compound; space group; method; remark; result
RuN2; Pnnm, no. 58; r²SCAN+DMFT at 600 K with a fixed double counting, paramagnetic; -; "Eg (DMFT, paramagnetic) 0.0 eV; effective mass enhancement from dynamical mean-field theory 1.12; coefficient of the T-linear electronic heat capacity per formula unit in DMFT 2.2 mJ/(mol K²); largest equal-time local moment along one axis in DMFT 1.42 μ_B; largest long-lived local moment of the paramagnet along a single axis from dynamical mean-field theory 0.09 μ_B"
Ir2SrO5; P4_2/mnm, no. 136; r2SCAN; the magnetic order is undecided; "highest magnetic moment on any atom 0.36 μ_B; saturation magnetization 0.19 T; absolute spin polarisation at the Fermi level 15 %; energy change from FM to the most stable non-FM ordering 2 meV per magnetic atom"
NaYGe; P63/mmc; r2SCAN; -; "crystal density 4.44 g cm⁻³; formation energy ΔEcp relative to the most competing phases 30 meV per atom; crystal binding energy relative to isolated atoms 3.66 eV/atom; D(EF) 0.07 per eV per atom"
InCu6P3; P4/nmm, no. 129; r²SCAN+rVV10; -; heat of formation -0.09 eV/atom
Cu2Ba2Se3; P-1, no. 2; r2SCAN; -; average volume per atom 30.7 Å³/atom
Ga7C; P2_1/c, no. 14; r2SCAN; -; "crystal density 5.51 g cm⁻³; formation energy ΔEcp relative to the most competing phases 56 meV per atom; crystal binding energy relative to isolated atoms 3.38 eV/atom; D(EF) 0.25 per eV per atom"
Mg3SbP; P2_12_12, no. 18; r²SCAN+rVV10; -; magnetic moment per atom 0.00 μB/atom
MoFe3O6; Ia-3, no. 206; r²SCAN+U; -; heat of formation -1.74 eV/atom
Bi2SiS5; P-1, no. 2; HSE06+D3; -; heat of formation -0.52 eV/atom
Nb3YO6; Cm, no. 8; r2SCAN; -; "shear modulus μ 67 GPa; E-modulus 170 GPa"
MnBiF6; P-1, no. 2; r²SCAN+U+rVV10; -; "crystal density 6.01 g cm⁻³; formation energy ΔEcp relative to the most competing phases 28 meV per atom"
LaVAl2; P-1; r2SCAN; -; average volume per atom 20.4 Å³/atom